DFT results

Within G0W0@r²SCAN (with r²SCAN's spin-orbit coupling added), Bi2WO6 (bismuth tungstate) in Aea2, No. 41 is found to have a calculated least direct gap by G0W0 with spin-orbit coupling of 3.42 eV and a calculated excess of the least direct gap over the band gap by G0W0 with spin-orbit coupling of 0.00 eV.

Within DFT-r2SCAN, CeNp3O8 in Cmmm, No. 65 is found to have a volume of 13.3 Å³/atom.

MgCoAl4 in Cmcm, No. 63 was studied in DFT-r2SCAN, where its density equals 3.40 g/cm³, its energy above competing phases equals 80 meV/atom, its cohesive energy equals 3.64 eV/atom and its states at Fermi level equals 0.23 per eV per atom.

ordered Mg0.5Zn0.5O in Pna21, No. 33 was studied in DFT-HSE06, where its calculated band gap equals 3.92 eV. In the lab, Mg0.5Zn0.5O (alloy) shows a band gap of 4.5 eV (film).

Within DFT-HSE06, AgZnGaSe3 in C2221, No. 20 is found to have a calculated least direct gap of 1.63 eV and a calculated band gap with spin-orbit coupling of 1.54 eV.

Sr2ZnSn3 in P63/mmc, No. 194 was studied in DFT-r2SCAN, where its energy of formation equals -0.62 eV/atom.

The (10-1) surface of Bi2AlS4Br in C2/m was studied in r²SCAN+D4, where its ionization energy equals 6.51 eV.

Within DFT-r2SCAN, SrNiSn2 (110) in Cmcm, No. 63 is found to have an adsorption energy of H by r2SCAN of -0.273 eV, an adsorption energy of CO by r2SCAN of -1.36 eV and an adsorption energy of H less that of CO by r2SCAN of 1.08 eV.

Mg2TiIr3 (10-13) in P-3m1, No. 164 was studied in DFT-r2SCAN, where its surface energy equals 2.28 J/m2.

Within DFT-PBEsol, Lu2Ni2GaGe3 in Amm2, No. 38 is found to have a density of 9.41 g/cm³, an energy above competing phases of 27 meV/atom and a states at Fermi level of 0.34 per eV per atom.

Within DFT-r2SCAN, La2PdCu3 (211) in Pmma, No. 51 is found to have a surface energy of 0.97 J/m2.

YBiTe3 in R3m, No. 160 was studied in r²SCAN+rVV10, where its energy of formation equals -0.95 eV/atom.

ordered Mg0.2Zn0.8Te in P3m1, No. 156 was studied in r²SCAN+rVV10, where its energy of the cheapest swap of two unlike atoms equals -0.04 eV.

chalcopyrite BeSnAs2 was studied in derived from HSE06, and from the study of doping limits (r²SCAN, against HSE06's band edges), where its span between the two doping limits equals 1.61 eV.

Within an optimally tuned hybrid with spin-orbit coupling, BiScO4 in P2/c, No. 13 is found to have a calculated band gap of 2.91 eV.

Within r²SCAN, against HSE06's band edges, Ca_Nd in Nd3TaO7 in C2221, No. 20 (remark: 4f levels left out) is found to have a defect's donor level, below the conduction-band bottom of 4.25 eV, a defect's deepest level, from the nearer band edge of 0.89 eV and a defect's acceptor level, above the valence-band top of 0.89 eV.